First-principles data

* NiCu2Sn4 (R-3m): DFT (PBEsol) (remark: without LO-TO splitting) ω_max(Γ) 229 1/cm
* tetragonal YRhBi2 (No. 129): BEEF-vdW density of states N(E) averaged over approximately EF ± 0.2 eV 0.697 states/eV per atom